Calculated properties

r²SCAN+rVV10 gives a (10-10)-oriented surface of V2Fe in P-3m1 (14.0 Å thick film) a surface energy γ of 3.65 J/m2.